Simulation summary

MACE-MPA-0 (machine-learned potential) predicts that a (001)-oriented monoclinic BaO3Ti surface (C2/c) (11.9 Å thick) has a surface energy of 0.5 J/m2. DFT-HSE06 gives a (100)-oriented triclinic AgO6V2 surface (P-1) (3.5 Å thick) (remark: doubtful) a net magnetic moment of 0.1 μB/atom. DFT-r2SCAN gives a (11-20)-oriented rhombohedral RbScTe2 surface (R-3m) (4.3 Å thick) a surface energy of 0.2 J/m2. DFT-PBEsol gives a (0001)-oriented rhombohedral Co2Se3 surface (R-3c) (7.7 Å thick) a mean distance to the nearest neighbour of 2.350 Å, a distance between the film's outermost nuclei of 5.070 Å and a shortest distance between two atoms of 2.343 Å. MACE-MPA-0 (machine-learned potential) predicts that orthorhombic BCoNi2 (Cmcm) (remark: without LO-TO splitting) has a highest zone-center phonon frequency of 555 cm-1. vdW-DF-cx predicts that a neutral Al vacancy in RuRhAlSi (F-43m) (32-atom cell, from the pure elements) (remark: doubtful: it includes the strain energy of another functional's geometry) has a formation energy of 1.0 eV. BEEF-vdW predicts that cadmium at the zinc position in monoclinic MgS3Zn2 (Cm) (sublattice concentration 1/10) (remark: doubtful: it includes the strain energy of another functional's geometry) has a substitution energy of 0.4 eV. PET-OMat-S (machine-learned potential) gives Sb substituting for Se in Cu2InSeS2 (Cc) (1 in 6) a substitution energy of 1.1 eV. DFT-PBEsol predicts that a (010)-oriented monoclinic As3GaIn4Sb2 surface (Cm) (8.7 Å thick) has an ionization energy of 4.8 eV. HISS gives tetragonal CoRuSc2 (P4/mmm) a density of states within about 0.2 eV of the Fermi level of 0.307 states/eV per atom. DFT-r2SCAN gives cubic AlFeNiTi (F-43m) a density of states within about 0.4 eV of the Fermi level of 0.441 states/eV per atom, a spin polarisation near the Fermi level of 53.44 % and a largest spin moment on one atom of 1.178 μB. DFT-HSE06 predicts that a neutral As vacancy (site 3 of 4) in Ga2AlPAs2 (C2) (48-atom cell, from the pure elements) (remark: doubtful: it includes the strain energy of another functional's geometry) has a formation energy of 3.9 eV. DFT-HSE06 predicts that rhombohedral Cd2Mg2Se3Te (R3m) has a theoretical widest gap near the Fermi level of 1.394 eV and a theoretical gap between filled and empty levels of 1.394 eV. DFT-HSE06 predicts that Cs2TeCl4Br2 (I4/mmm) has a formation energy of -1.3 eV/atom. DFT (LDA) gives germanium at the indium position (site 2 of 3) in monoclinic Al2As6GaIn3 (Cm) (sublattice concentration 1/9) a theoretical gap between filled and empty levels of 0.000 eV. MACE-MPA-0 (machine-learned potential) predicts that monoclinic P2S3SbY6 (C2/m) has a shear modulus (Hill average) of 48.13 GPa, a Young's modulus (Hill average) of 119.3 GPa and a Poisson's ratio (Hill average) of 0.240. DFT-HSE06 gives arsenic at the selenium position in monoclinic AgSSeY (P21) (sublattice concentration 1/8) (remark: doubtful) a net spin moment of the cell of 1 μB. DFT-PBEsol gives Ti substituting for La in LaAlB2O6 (R-3) (1 in 4) a net spin moment of the cell of 1 μB and a largest spin moment on one atom of 0.829 μB. DFT-PBEsol gives cubic AlAuTi (F-43m) (remark: without LO-TO splitting) a highest zone-center phonon frequency of 277 cm-1. DFT-PBEsol gives the (10-10) surface of ZrTaAlC (P63mc) (8.2 Å film) a surface energy of 2.8 J/m2. DFT-r2SCAN gives a (010)-oriented monoclinic Bi5Sb7 surface (Cm) (13.2 Å thick) (remark: doubtful: the cells may differ in a second way, such as a distortion that only some of them made, so their differences needn't come from the stated change) an electron affinity of 4.3 eV. SevenNet-0 (machine-learned potential) gives orthorhombic Ga2InP2Sb (Imm2) (remark: without LO-TO splitting) a highest zone-center phonon frequency of 308 cm-1. WC predicts that a (10-10)-oriented hexagonal CuIn surface (P6/mmm) (10.7 Å thick) (remark: doubtful) has a density of states within about 0.2 eV of the Fermi level of 0.424 states/eV per atom. DFT-HSE06 predicts that a (100) slab of CoIr3 (thickness ~8 Å, Ni replacing the outermost Co atoms) has a density of states within about 0.2 eV of the Fermi level of 0.570 states/eV per atom, a spin polarisation near the Fermi level of -10.04 % and a largest spin moment on one atom of 2.340 μB.